HSE06 at r2SCAN's lattice gives Si on Hf's site next to a vacancy of O in HfSiO4 (I41/amd) (charge -1, C1 symmetry, atom: the defect's Si, with 3 O as neighbours) an Einstein wavenumber ν̃_E in the stiffest direction with the remaining atoms held fixed of 470 cm^-1.
HSE06 gives a zirconium–vacancy defect pair (ZrGa–VGa) in β-gallium oxide (Ga site of CN 4 (mean Ga–O 1.84 Å) plus Ga site of CN 6 (mean Ga–O 2.00 Å), net spin 1 μB at charge -1, 0 μB at charge -2, metastable at charges -1 and -2) (remark: one charge is never the lowest (negative U); such energies were too low in their lab check) an Eem^vert (e⁻ capture, initial q = -1) of 0.81 eV and an E_opt (vertical), electron photoionization to the conduction band from charge -2 of 3.34 eV.